Simulation summary

compound; method; Al-Cl distance to the leaving ligand in the reactant [Å]; total Wiberg-Mayer bond order to the leaving ligand; relaxed force constant of the bond that breaks [N/m]; Bader charge on the leaving ligand in the reactant [e]; electronic dissociation energy to unrelaxed fragments [kJ/mol]
the gas-phase reaction AlH2Cl → AlH2 + Cl; PBE0-D3(BJ); 2.097; 0.97; 255; -0.83; 501